- (101) surface of α-cristobalite SiO2 with a single-silanol density of 4.9 nm⁻², surface O atom (bonded to H and Si, and to La of the adsorbate; 0.1 Å above the adsorbate-free surface's top heavy atom) beside intact adsorbed LaCp3, coverage 0.61 per nm²: r²SCAN+rVV10 bonded O–H distance 0.97 Å, bonded O–Si distance 1.64 Å, substrate–adsorbate bond distance d(O–La) 2.64 Å